Simulation summary

Formula & Case & Method & Remark & Core-level Mo 3d5/2 binding energy (from the Fermi level, calibrated to one measured line) [eV] & Core-level Mo 3d5/2 binding-energy shift (relative to the substrate's own line) [eV] \\
\hline
bare Mo(110) & surface Mo atom (bonded to 10 Mo, and to W of the adsorbate; level with the adsorbate-free surface's top heavy atom; one of 2 alike) beside reacted WCl5 (split into ClW (on Mo) and 4 × Cl (on Mo)), coverage 0.89 per nm² & RPBE ΔSCF on r2SCAN+rVV10 geometries & its lab check passed, but had no case like this; other products may be lower & 227.48 & -0.42 \\